At the DFT (PBEsol) level, tetragonal Al$_{5}$FeHf [P4/mmm] ((110) plane strained biaxially by -1.2%) (remark: doubtful: the average over energy may be far from the value at the Fermi level itself, and can even change the other way) shows a density of states within about 0.2 eV of the Fermi energy of 0.391 states/eV per atom.
At the PET-OMat-S (machine-learned potential) level, Y2Co3NiSi4 [C222] (remark: without LO-TO splitting) shows a top zone-centre optical mode of 400 cm-1.
According to DFT (r2SCAN), monoclinic Al$_{4}$C$_{4}$FeMnMo$_{6}$ [Cm] (+1.6% [010] uniaxial strain) has a cell volume per atom of 12.8 Å^3/atom.
At the revTPSS level, MnPd9Au2 [P4/mmm] shows a cell volume per atom of 14.9 Å^3/atom.
According to DFT (r2SCAN), tetragonal Ba$_{2}$O$_{8}$Pb$_{4}$Ti [I4/mmm] has an electron effective mass m* of 0.44 m₀.
At the BLYP level, monoclinic HfO$_{6}$SbSr$_{2}$ [P2$_{1}$/c] shows a density of states within about 0.4 eV of the Fermi energy of 0.200 states/eV per atom.
At the DFT-LDA level, LiHfIrSn [F-43m] shows a computed band-gap energy of 1.79 eV.
At the HSE12s level, orthorhombic Co$_{3}$Mn$_{3}$Ni$_{2}$ [Immm] ((100) plane strained biaxially by +1%) shows a computed band-gap energy of 0.00 eV.
According to M11-L, Li2O8IBr [I-4m2] has a computed band-gap energy of 3.40 eV.
According to DFT (r2SCAN), ScAuPd [P4/mmm] has a stiffness matrix element C33 of 213.4 GPa, a stiffness matrix element C44 of 51.54 GPa and an isotropic Poisson ratio (VRH) of 0.363.
According to LAK, tetragonal CrPt$_{9}$Sc$_{2}$ [P4/mmm] (remark: doubtful: it includes the strain energy of another functional's geometry) has a formation enthalpy of -0.81 eV atom⁻¹.
According to rSCAN, orthorhombic Mo$_{3}$Nb [Immm] has a density of states within about 0.2 eV of the Fermi energy of 0.487 states/eV per atom and a Fermi velocity averaged over the Fermi surface of 7.806 10⁵ m/s.